A Zn atom (bonded to 4 O; 3.40 Å from the defect) at an O vacancy (charge 0; the missing O was bonded to 4 Zn; nearest metals Zn at 1.6 Å, Zn at 1.7 Å, Zn at 1.8 Å, Zn at 2.5 Å and In at 3.0 Å) in non-crystalline In-Zn oxide of metal composition In:Zn = 1:5 was studied in HSE06 on r²SCAN geometries (remark: such values missed their lab check; a learned potential made the glass; it may ionize in a larger cell), where its nuclear quadrupole coupling constant C_Q of ⁶⁷Zn equals 19.4 MHz. A Zn atom (bonded to 4 O; 2.43 Å from the defect) at an O vacancy (charge +2; the missing O was bonded to 1 In and 3 Zn; nearest metals Zn at 2.2 Å, Zn at 2.4 Å, Zn at 2.4 Å, In at 2.6 Å and Zn at 3.1 Å) in amorphous In-Zn oxide (In:Zn = 1:3) was studied in LAK on r²SCAN geometries (remark: such values missed their lab check; a learned potential made the glass), where its nuclear quadrupole coupling constant C_Q of ⁶⁷Zn equals 45.8 MHz.